{"formula": "a-InGaZnO₄ model prepared by cooling at 270 K/ps", "case": "In atom (neighbours O at 2.11, 2.15, 2.18, 2.34 and 2.39 Å; H at 1.91 Å; nearest metal Ga at 2.99 Å; 1.91 Å from the defect) at an O vacancy holding one H (charge 0; as H on metal; the missing O was bonded to 2 In and 2 Zn; nearest metals Zn at 1.9 Å, In at 2.0 Å, In at 2.5 Å, Zn at 2.8 Å and In at 3.5 Å)", "xc": "LAK on r²SCAN geometries", "remark": "a learned potential made the glass; this form is never the stable one in HSE06", "net s spin on the atom (in its PAW sphere) [electrons]": -0.001, "net p spin on the atom (in its PAW sphere) [electrons]": 0.000, "net d spin on the atom (in its PAW sphere) [electrons]": 0.000}